Calculated properties

At the r2SCAN+rVV10 level, the (010) surface of Hg2ZnTe3 [Cc] (ending in HgTe over HgTe and, on the other side, ending in HgZnTe over Te) shows an average surface formation energy of 0.30 J/m2 and a mean direction-averaged surface stress (tensile positive) of 0.3 N/m.
At the r2SCAN meta-GGA level, the (110) facet of Cu7Si [Fm-3m] (top layer Cu3Si, then 4 Cu and, on the other side, top layer 4 Cu, then Cu3Si) shows an average surface formation energy of 1.72 J/m2 and a mean direction-averaged surface stress (tensile positive) of 1.4 N/m.
At the r2SCAN meta-GGA level, the (0001) facet of Sn4Rh [P3121] (top layer Sn, then Rh and, on the other side, top layer 2 Sn, then Sn) shows an average surface formation energy of 0.87 J/m2 and a mean direction-averaged surface stress (tensile positive) of 0.7 N/m.
At the r2SCAN meta-GGA level, the (111) facet of NaCl-type YbS (top layer S, then Yb and, on the other side, top layer Yb, then S) shows an average surface formation energy of 2.09 J/m2 and a mean direction-averaged surface stress (tensile positive) of -0.3 N/m.